At the r²SCAN+rVV10 level, amorphous In11Se89 (remark: a learned potential made the glass) shows a volumetric mass density of 4.553 g/cm3, a mean coordination of 2.42, a mean bond distance of 2.489 Å and a per-atom formation energy of -0.0696 eV atom⁻¹. According to r²SCAN+rVV10, amorphous Ge<sub>26</sub>Sb<sub>6</sub>Te<sub>56</sub>Se<sub>12</sub> (remark: a learned potential made the glass) has a volumetric mass density of 5.328 g/cm3, a Young's modulus of 19.7 GPa, a mean coordination of 2.66, a mean bond distance of 2.660 Å and a per-atom formation energy of 0.0100 eV atom⁻¹. According to r²SCAN, amorphous Ni<sub>66</sub>Pd<sub>18</sub>N<sub>10</sub>P<sub>6</sub> (remark: a learned potential made the glass) has a volumetric mass density of 8.914 g/cm3, a mean coordination of 11.3 and a mean bond distance of 2.501 Å. According to r²SCAN+rVV10, amorphous 70HfO<sub>2</sub>–30TiO<sub>2</sub> (mol%) (remark: a learned potential made the glass) has a volumetric mass density of 7.765 g/cm3, a Young's modulus of 131 GPa, an average cation coordination of 6.09, a mean bond distance of 2.058 Å and a per-atom formation energy of -3.59 eV atom⁻¹. According to r²SCAN+rVV10, amorphous 31.6Al<sub>2</sub>O<sub>3</sub>–44.7HfO<sub>2</sub>–23.7ZrO<sub>2</sub> (mol%) (remark: a learned potential made the glass) has a volumetric mass density of 6.071 g/cm3, a Young's modulus of 153 GPa, an average cation coordination of 5.60, a mean bond distance of 1.998 Å and a per-atom formation energy of -3.48 eV atom⁻¹. According to r²SCAN+rVV10, amorphous 67.5SiO<sub>2</sub>–26.5Al<sub>2</sub>O<sub>3</sub>–6B<sub>2</sub>O<sub>3</sub> (mol%) (remark: a learned potential made the glass) has a volumetric mass density of 2.435 g/cm3, a Young's modulus of 78.8 GPa, an average cation coordination of 4.02, a mean bond distance of 1.671 Å and a per-atom formation energy of -2.98 eV atom⁻¹. At the r²SCAN+rVV10 level, amorphous Ge<sub>28</sub>As<sub>23</sub>Se<sub>49</sub> (remark: a learned potential made the glass) shows a volumetric mass density of 4.464 g/cm3, a Young's modulus of 20.6 GPa, a mean coordination of 2.78, a mean bond distance of 2.423 Å and a per-atom formation energy of -0.111 eV atom⁻¹. At the r²SCAN+rVV10 level, amorphous Hf52Al24Ti18Sr6 oxide (remark: a learned potential made the glass) shows a volumetric mass density of 6.900 g/cm3, a Young's modulus of 132 GPa, an average cation coordination of 5.90, a mean bond distance of 2.067 Å and a per-atom formation energy of -3.53 eV atom⁻¹. At the r²SCAN level, Fe<sub>75</sub>Co<sub>14</sub>Ta<sub>11</sub> glass (remark: a learned potential made the glass) shows a volumetric mass density of 9.282 g/cm3, a mean coordination of 12.7, a mean bond distance of 2.624 Å and a per-atom formation energy of 0.104 eV atom⁻¹. At the a learned potential level, amorphous 73.4SiO<sub>2</sub>–26.6Al<sub>2</sub>O<sub>3</sub> (mol%) shows a volumetric mass density of 2.404 g/cm3, an atomic density of 71.79 atoms/nm³ and a mean coordination of the cations of 4.095. At the r²SCAN+rVV10 level, amorphous 21.2In<sub>2</sub>O<sub>3</sub>–35.2SnO<sub>2</sub>–25.5ZnO–18.2GeO<sub>2</sub> (mol%) (remark: a learned potential made the glass) shows a volumetric mass density of 6.316 g/cm3, a Young's modulus of 109 GPa, an average cation coordination of 5.39, a mean bond distance of 2.061 Å and a per-atom formation energy of -1.74 eV atom⁻¹. According to r²SCAN+rVV10, amorphous Sb<sub>16</sub>Ge<sub>6</sub>Te<sub>78</sub> (remark: a learned potential made the glass) has a volumetric mass density of 5.750 g/cm3, a Young's modulus of 20.1 GPa, a mean coordination of 2.48, a mean bond distance of 2.832 Å and a per-atom formation energy of 0.0615 eV atom⁻¹. At the r²SCAN+rVV10 level, amorphous 41.4Ta<sub>2</sub>O<sub>5</sub>–14.8Ga<sub>2</sub>O<sub>3</sub>–26.6GeO<sub>2</sub>–17.2ZrO<sub>2</sub> (mol%) (remark: a learned potential made the glass) shows a volumetric mass density of 6.266 g/cm3, a Young's modulus of 86.4 GPa, an average cation coordination of 5.28, a mean bond distance of 1.942 Å and a per-atom formation energy of -2.71 eV atom⁻¹. At the a learned potential level, amorphous 63.4SiO<sub>2</sub>–22Ta<sub>2</sub>O<sub>5</sub>–14.6SrO (mol%) shows a volumetric mass density of 4.408 g/cm3, an atomic density of 65.91 atoms/nm³ and a mean coordination of the cations of 4.898. At the r²SCAN level, Ni<sub>44</sub>Fe<sub>29</sub>Zr<sub>15</sub>P<sub>12</sub> glass (remark: a learned potential made the glass) shows a volumetric mass density of 7.694 g/cm3, a mean coordination of 12.0, a mean bond distance of 2.612 Å and a per-atom formation energy of -0.290 eV atom⁻¹. According to r²SCAN+rVV10, amorphous Ge<sub>50</sub>Ag<sub>17</sub>S<sub>21</sub>Se<sub>12</sub> (remark: a learned potential made the glass) has a volumetric mass density of 5.300 g/cm3, a Young's modulus of 48.3 GPa, a mean coordination of 4.15, a mean bond distance of 2.563 Å and a per-atom formation energy of -0.00583 eV atom⁻¹. At the r²SCAN+rVV10 level, amorphous 69.7HfO<sub>2</sub>–12.4Al<sub>2</sub>O<sub>3</sub>–9SiO<sub>2</sub>–9ZrO<sub>2</sub> (mol%) (remark: a learned potential made the glass) shows a volumetric mass density of 7.432 g/cm3, a Young's modulus of 136 GPa, an average cation coordination of 5.80, a mean bond distance of 2.028 Å and a per-atom formation energy of -3.54 eV atom⁻¹. At the r²SCAN+rVV10 level, amorphous Sb<sub>22</sub>Ge<sub>5</sub>Te<sub>73</sub> (remark: a learned potential made the glass) shows a volumetric mass density of 5.798 g/cm3, a Young's modulus of 21.2 GPa, a mean coordination of 2.61, a mean bond distance of 2.861 Å and a per-atom formation energy of 0.0370 eV atom⁻¹. According to r²SCAN+rVV10, amorphous 76.5HfO<sub>2</sub>–23.5Al<sub>2</sub>O<sub>3</sub> (mol%) (remark: a learned potential made the glass) has a volumetric mass density of 7.561 g/cm3, a Young's modulus of 149 GPa, an average cation coordination of 5.70, a mean bond distance of 2.015 Å and a per-atom formation energy of -3.55 eV atom⁻¹. At the r²SCAN+rVV10 level, amorphous Si50La34P16 oxide (remark: a learned potential made the glass) shows a volumetric mass density of 3.943 g/cm3, a Young's modulus of 64.4 GPa, an average cation coordination of 5.16, a mean bond distance of 2.058 Å and a per-atom formation energy of -3.18 eV atom⁻¹. At the r²SCAN+rVV10 level, amorphous Ge<sub>34</sub>Te<sub>35</sub>Se<sub>31</sub> (remark: a learned potential made the glass) shows a volumetric mass density of 4.908 g/cm3, a Young's modulus of 20.4 GPa, a mean coordination of 2.70, a mean bond distance of 2.531 Å and a per-atom formation energy of -0.0626 eV atom⁻¹. At the r²SCAN level, Co<sub>62</sub>B<sub>25</sub>Sc<sub>13</sub> glass (remark: a learned potential made the glass) shows a volumetric mass density of 6.991 g/cm3, a mean coordination of 11.9, a mean bond distance of 2.464 Å and a per-atom formation energy of -0.126 eV atom⁻¹. According to r²SCAN+rVV10, amorphous 57.1HfO<sub>2</sub>–25.4SiO<sub>2</sub>–5.8Al<sub>2</sub>O<sub>3</sub>–11.6MgO (mol%) (remark: a learned potential made the glass) has a volumetric mass density of 6.540 g/cm3, a Young's modulus of 117 GPa, an average cation coordination of 5.36, a mean bond distance of 1.984 Å and a per-atom formation energy of -3.41 eV atom⁻¹. At the r²SCAN+rVV10 level, amorphous 95.3SiO<sub>2</sub>–4.7P<sub>2</sub>O<sub>5</sub> (mol%) (remark: a learned potential made the glass) shows a volumetric mass density of 2.259 g/cm3, a Young's modulus of 66.2 GPa, an average cation coordination of 4.01, a mean bond distance of 1.614 Å and a per-atom formation energy of -2.89 eV atom⁻¹.